DFT results

When full-Heusler SnPd2Sc is calculated with DFT (r2SCAN), the calculated band gap Eg is 0.0 eV. When SnPd2Sc (Fm-3m) is measured, the band gap is 0 eV (BiF3 type, a metal, no gap).